Relaxed structures from a DFT study of these cases:
- a Si dangling bond (backed by three C) with P in place of the Si near the interface of nitrided SiO2 on the polar faces of 4H-SiC
- a Si dangling bond (backed by three C) near the interface of nitrided SiO2 on the polar faces of 4H-SiC

They can include metastable forms and reference structures, such as a clean host or a free molecule. Learned potentials proposed many of the starting structures, and made any amorphous part.

A periodic cell (C83H2N13O62PSi121), relaxed in HSE06:
282
Lattice="11.0972 0 0 -0.4268 11.089 0 -0.4669 -0.38 26.8402" pbc="T T T"
C 7.991 0.7 0.561
C 2.033 2.06 0.73
C 3.289 7.29 0.705
C 0.205 7.943 0.694
C 10.132 2.938 0.819
C 6.338 6.516 0.765
N 5.009 1.376 0.948
C 1.216 5.058 0.884
N 8.375 8.785 0.91
N 5.407 9.565 0.892
N 10.546 10.968 0.919
N 7.097 3.607 0.994
N 4.196 4.283 0.996
N 9.249 5.822 1.03
N 2.452 10.248 0.963
Si 9.732 1.132 1.327
Si 5.027 7.853 1.304
Si 1.993 8.548 1.348
Si 10.047 9.286 1.314
Si 7.105 10.006 1.275
Si 1.579 0.323 1.377
Si 6.684 1.901 1.37
Si 3.762 2.588 1.384
Si 0.767 3.33 1.444
Si 2.947 5.516 1.443
Si 8.047 7.075 1.421
Si 4.141 10.757 1.385
Si 8.777 4.134 1.452
Si 5.844 4.777 1.455
Si -0.16 6.248 1.485
C 9.685 1.132 3.229
C 4.994 7.772 3.215
C 1.993 8.495 3.243
C 10.127 9.237 3.224
C 7.13 10.028 3.201
C 1.58 0.378 3.265
C 6.712 1.855 3.258
C 3.714 2.59 3.276
C 0.748 3.332 3.308
C 8.832 4.086 3.317
C 5.857 4.827 3.318
C 2.884 5.564 3.309
C -0.119 6.286 3.334
C 7.979 7.056 3.294
C 4.143 10.732 3.268
Si 6.278 0.139 3.892
Si 3.288 0.868 3.905
Si 0.301 1.603 3.897
Si 8.409 2.351 3.903
Si 5.428 3.088 3.911
Si 2.455 3.828 3.925
Si 10.549 4.559 3.935
Si 7.558 5.327 3.934
Si 4.584 6.062 3.918
Si 1.592 6.786 3.92
Si 9.69 7.537 3.917
Si 6.699 8.297 3.872
Si 3.71 9.004 3.876
Si 0.723 9.737 3.885
Si 8.839 10.485 3.857
C 6.276 0.136 5.79
C 3.291 0.872 5.796
C 0.301 1.606 5.787
C 8.413 2.349 5.793
C 5.434 3.092 5.797
C 2.449 3.833 5.807
C 10.55 4.567 5.812
C 7.558 5.323 5.812
C 4.581 6.062 5.802
C 1.588 6.79 5.808
C 9.688 7.536 5.801
C 6.695 8.281 5.778
C 3.711 9.002 5.781
C 0.728 9.735 5.78
C 8.837 10.478 5.761
Si 1.582 0.369 6.403
Si 9.69 1.108 6.399
Si 6.708 1.858 6.422
Si 3.729 2.599 6.416
Si 0.737 3.334 6.414
Si 8.834 4.083 6.412
Si 5.853 4.822 6.426
Si 2.877 5.562 6.42
Si -0.128 6.303 6.415
Si 7.979 7.049 6.422
Si 4.995 7.783 6.421
Si 2.008 8.512 6.427
Si 10.119 9.257 6.415
Si 7.13 9.998 6.409
Si 4.142 10.728 6.417
C 1.585 0.364 8.282
C 9.69 1.103 8.277
C 6.707 1.861 8.31
C 3.734 2.603 8.293
C 0.737 3.336 8.295
C 8.827 4.089 8.283
C 5.848 4.82 8.313
C 2.879 5.562 8.298
C -0.133 6.309 8.291
C 7.982 7.045 8.313
C 4.993 7.777 8.31
C 2.007 8.511 8.324
C 10.121 9.26 8.307
C 7.127 9.994 8.301
C 4.14 10.726 8.312
Si -0.116 -0.105 8.935
Si 7.987 0.627 8.935
Si 4.997 1.365 8.94
Si 2.036 2.078 8.888
Si 10.092 2.837 8.867
Si 7.131 3.592 8.937
Si 4.145 4.327 8.95
Si 1.164 5.097 8.891
Si 9.268 5.805 8.934
Si 6.272 6.546 8.942
Si 8.413 8.773 8.936
Si 5.421 9.495 8.943
Si 3.29 7.279 8.958
Si 0.293 8.022 8.952
Si 2.431 10.235 8.955
C 2.046 2.068 10.748
C 10.084 2.836 10.715
C -0.108 -0.096 10.838
C 7.987 0.629 10.831
C 4.992 1.366 10.834
C 7.138 3.596 10.831
C 1.165 5.11 10.751
C 9.269 5.804 10.836
C 6.275 6.543 10.834
C 8.416 8.781 10.826
C 5.413 9.484 10.84
C 4.147 4.329 10.857
C 3.284 7.271 10.863
C 0.281 8.019 10.86
C 2.424 10.23 10.865
Si 0.732 3.336 11.142
Si 9.707 1.143 11.433
Si 6.701 1.869 11.438
Si 8.864 4.066 11.437
Si 7.983 7.056 11.43
Si 7.116 9.989 11.449
Si 1.59 0.396 11.501
Si 3.705 2.601 11.46
Si 5.866 4.822 11.477
Si 2.846 5.544 11.489
Si -0.123 6.279 11.487
Si 4.997 7.754 11.489
Si 1.989 8.495 11.484
Si 10.119 9.282 11.472
Si 4.141 10.725 11.459
C 0.732 3.332 12.866
C 9.72 1.168 13.331
C 6.686 1.874 13.307
C 7.968 7.092 13.292
C 7.098 9.964 13.332
C 3.688 2.614 13.368
C 8.899 4.058 13.355
C 5.907 4.83 13.392
C 2.828 5.511 13.425
C -0.138 6.256 13.439
C 5.014 7.735 13.406
C 1.978 8.482 13.369
C 10.114 9.315 13.381
C 4.137 10.711 13.35
C 1.592 0.419 13.488
Si 6.255 0.148 13.946
Si 0.356 1.84 13.888
Si 8.404 2.359 13.922
Si 2.212 3.739 13.881
Si -0.376 4.385 13.894
Si 7.659 5.344 13.922
Si 3.697 8.982 13.93
Si 8.797 10.546 13.943
Si 3.335 0.89 14.001
Si 5.423 3.124 13.988
Si 9.668 7.592 13.955
Si 4.562 5.965 14.058
Si 1.563 6.735 14.081
P 6.708 8.26 14.099
Si 0.723 9.744 14.063
C 0.732 3.302 15.178
O 7.957 5.468 15.531
O 3.489 8.935 15.549
O 3.641 0.972 15.623
O 8.387 2.189 15.56
O 8.545 10.738 15.573
N 6.298 0.412 15.685
N 5.376 3.104 15.749
O 4.551 5.671 15.693
N 9.506 7.79 15.665
N 0.74 9.43 15.806
N 1.628 6.798 15.858
Si 7.919 0.754 16.186
Si 5.056 1.467 16.287
H 0.716 3.274 16.266
Si 2.131 8.439 16.283
Si 8.984 6.338 16.426
Si 5.018 4.495 16.732
O 10.354 5.458 16.692
Si -0.615 8.786 16.691
Si 0.604 6.265 17.174
O 6.13 5.177 17.706
O 8.223 6.781 17.749
O 0.028 7.692 17.715
O 7.912 0.869 17.764
O 3.932 3.931 17.838
O 2.58 8.439 17.811
O 9.793 9.712 17.821
O 4.902 1.517 17.901
Si 6.879 6.352 18.52
O 1.149 5.664 18.602
O 5.956 7.67 18.702
O 0.274 0.675 18.838
Si 3.999 2.585 18.751
O 2.515 1.991 18.956
Si 10.016 10.484 19.217
Si 7.619 0.376 19.263
Si 2.459 8.862 19.348
O 6.024 10.337 19.309
O 2.06 10.427 19.372
Si 1.719 0.75 19.569
Si 5.528 8.84 19.736
O 8.995 -0.262 19.77
O 7.444 5.808 19.925
Si 0.679 6.381 20.021
O 3.938 8.782 19.977
O 7.414 1.718 20.132
O 10.141 6.208 20.121
O 1.423 7.843 20.078
O 4.617 2.78 20.222
O -0.376 9.835 20.564
Si 8.805 5.507 20.745
O 8.923 3.879 20.846
O 6.206 8.467 21.145
O 1.424 0.881 21.169
Si 7.915 2.699 21.329
O 1.189 5.674 21.393
Si 5.128 2.607 21.741
Si 0.211 10.698 21.83
O 6.545 3.379 21.883
O 5.444 1.073 22.174
O 8.568 6.103 22.219
O 7.62 10.412 22.161
O 8.637 1.833 22.494
Si 6.616 9.205 22.503
O 10.529 0.071 22.774
O 3.994 3.117 22.755
O 1.261 9.933 22.8
Si 8.971 0.332 23.003
Si 1.293 5.78 22.997
O 5.341 9.818 23.272
O 7.347 8.145 23.428
O 1.843 4.368 23.521
Si 7.735 6.594 23.489
O 2.338 6.917 23.46
Si 5.293 0.238 23.551
O 6.402 5.7 23.686
O -0.091 6.108 23.753
O 3.734 0.214 23.884
Si 3.189 3.663 24.032
Si 2.038 10.365 24.162
O 8.62 0.017 24.568
O 4.583 7.317 24.684
O 6.146 0.871 24.795
O 4.196 4.685 24.777
Si 5.292 5.866 24.836
O 8.644 6.532 24.803
Si 2.989 7.525 24.797
O 2.557 9.056 24.927
O 1.517 0.143 25.133
O 2.646 2.546 25.07
Si 10.128 6.047 25.108
O -0.046 2.169 25.232
O 8.281 2.362 25.368
Si 7.608 0.864 25.524
O 9.979 4.47 25.489
Si 1.432 1.661 25.692
Si 9.74 2.911 25.843
O 2.545 6.719 26.141
O -0.297 7.138 26.142
O 6.102 5.876 26.225
H 0.788 4.682 26.636
